DFT results

hexagonal La2O3 (P-3m1), Si on La's site next to Zr on La's site, charge +2, atom: Zr with 6 O at 2.10 to 2.20 Å, part of the defect by r2SCAN ΔSCF (remark: such values missed their lab check, which had only other elements) -> Zr 3d binding energy minus that of zirconium substituting for lanthanum in charge state +1 0.13 eV, Zr 3d BE shift due to initial-state effects, relative to the Zr-on-La defect at q = +1 0.03 eV, final-state contribution to the Zr 3d core-level shift relative to Zr on the La site in charge state +1 0.10 eV
amorphous ZrO2 layer between (001)-oriented TiN electrodes with an additional 5.2 oxygen atoms per square nanometre, Zr atom (bonded to 5 O at 2.05 to 2.18 Å and 1 N at 2.72 Å; 2.4 Å from the defect's centre; 2.7 Å into the amorphous ZrO2 from the electrode's outer plane) at an O vacancy (1.9 Å into the amorphous ZrO2 from the electrode's outer plane) in a stack by r2SCAN ΔSCF (remark: atoms' shifts narrowly missed their lab check; one small model of the interface; a lower structure may be missing; a final state screened by an electron from the metal, up to 1 eV under the poorly screened one; the shift's zero is unsure by a few tenths of an eV) -> ΔBE(Zr 3d) vs. the defect-free a-ZrO2 average at 3–5.5 Å from the metal -0.30 eV